Simulation summary

compound, space group, case, theory, result
InS, "Pnnm, orthorhombic", shear strain of +1.5% between the [010] and [001] directions, DFT-PBEsol, orientationally averaged effective hole mass (harmonic average) 0.322 m₀; ΔE vs. the undeformed cell 0.356 meV atom⁻¹; tangential stress 0.336 GPa
MoIrNi, "P2_1/m, monoclinic", -1% biaxial strain parallel to (001), HSEsol, mean density of states in a window of roughly ±0.2 eV centred on EF 0.525 states/eV per atom; ΔE vs. the undeformed cell 3.978 meV atom⁻¹; mean in-plane normal stress in the tension-positive convention -4.744 GPa